Calculated properties

When Ba2SrRu3O9 (space group R-3m) is calculated with DFT-PBEsol, the ΔH_f is -1.93 eV atom⁻¹.
When VZnCu₂S₄ (space group I-4) is calculated with DFT-r2SCAN, the ΔH_f is -0.74 eV atom⁻¹.